Calculated properties

HfO2 in Pca21, fluorine on the oxygen site, 3-fold Hf-coordinated O site, mean distance 2.10 Å, total magnetic moment 1 μB for q = 0 and 0 μB for q = -1, metastable configuration for q = 0 by DD-r2SCAN (remark: one charge is never the lowest (negative U)) => acceptor level (0/-) above Ev 5.87 eV, acceptor level (0/-) below Ec 1.01 eV
4H-SiC, carbon-on-silicon antisite neighboring hydrogen in an interstitial position, lowest-energy configuration for each charge state by HSE06 (remark: its two charges lie on unlike sites or axes; not checked against measurements) => acceptor level (0/-) above Ev 2.58 eV, pressure dependence of the (0/-1) level above EV, d(ET − EV)/dP 11 meV/GPa, linear pressure coefficient of E_CBM − ε(0/-1) -8 meV/GPa
β-Si3N4 in P63/m, rhenium on the silicon site, spin state with total moment 1 μB for defect charge -4 and 2 μB for defect charge -5, metastable form of the defect at charge -5 by r2SCAN (remark: one charge is never the lowest (negative U); an unsure charge correction; one charge would lose its carrier to a band; this method missed its lab check) => transition level (4-/5-) above Ev 5.16 eV, transition level (4-/5-) below Ec -0.18 eV
monoclinic ZrO2, calcium on the zirconium site, net spin moment: 1 μB for charge -1, 0 μB for charge -2 by HSE06 (remark: one charge is never the lowest (negative U)) => double acceptor level (-/2-) above Ev 0.88 eV, double acceptor level (-/2-) below Ec 4.41 eV
3R-MoS2 in R3m, Si on S's site, on the 3a site with 3 Mo neighbours at a mean 2.40 Å by DD-RSH-CAM (remark: a lower state may be missing) => acceptor level (0/-) above Ev 0.36 eV, acceptor level (0/-) below Ec 1.02 eV, double acceptor level (-/2-) above Ev 1.00 eV, double acceptor level (-/2-) below Ec 0.38 eV
HfZrO4 in P-1, Cu on Zr's site, an ordered alloy by HSE06 (remark: less sure for a partly filled d or f shell; the host's gap may be too narrow; this method missed its lab check) => transition level (+/-) above Ev 1.05 eV, transition level (+/-) below Ec 4.40 eV, double acceptor level (-/2-) above Ev 1.43 eV, double acceptor level (-/2-) below Ec 4.02 eV, triple acceptor level (2-/3-) above Ev 4.31 eV, triple acceptor level (2-/3-) below Ec 1.14 eV
vanadium on W's site beside C on S's site in free-standing monolayer 2H-WS2 by r2SCAN+rVV10 (remark: such values missed their lab check) => double acceptor level (-/2-) above Ev 2.42 eV, double acceptor level (-/2-) below Ec -0.45 eV, absolute (-1/-2) transition level (vacuum level = 0) -3.53 eV
Mg interstitial in a-AlN, averaged over cells with only the lowest-energy site of each counted by HSE06 on r2SCAN geometries (remark: not checked against measurements; a learned potential made the glass; a charge between them is left out, as it didn't stay on the guest) => transition level (2+/0) above Ev 2.33 eV
alpha-Al2O3 in R-3c, silicon on the aluminum site neighboring an oxygen vacancy, lowest-energy configuration for each charge state by HSE06 (remark: not checked against measurements) => transition level (+/-) above Ev 6.31 eV, pressure dependence of the (+1/-1) level above EV, d(ET − EV)/dP 32 meV/GPa, linear pressure coefficient of E_CBM − ε(+1/-1) 19 meV/GPa
cubic GaAs, zirconium on the gallium site by r2SCAN with HSE06 band edges (remark: spin-orbit coupling matters here, and is left out; less sure for a partly filled d or f shell; this method missed its lab check) => donor level (+/0) above Ev 1.06 eV, donor level (+/0) below Ec 0.30 eV
low quartz (SiO2), oxygen–silicon divacancy, spin state with total moment 0 μB for defect charge +2 and 1 μB for defect charge +1, metastable form of the defect at charge +1 by r2SCAN (remark: one charge is never the lowest (negative U); an unsure charge correction; this method missed its lab check) => double donor level (2+/+) above Ev 2.60 eV, double donor level (2+/+) below Ec 4.01 eV
rock-salt MgO, lithium on the magnesium site by r2SCAN with HSE06 band edges + a polaron self-interaction correction (remark: the host's gap may be too narrow; this method missed its lab check) => acceptor level (0/-) above Ev 1.21 eV, acceptor level (0/-) below Ec 5.32 eV [observed: MgO (Fm-3m): defect level above the valence band = 0.69 eV (single crystal, for Li, acceptor, Li on Mg site, thermal activation energy, thermally stimulated depolarisation), defect level above the valence band = 0.6 eV (for Li, acceptor on Mg site, hole release energy)]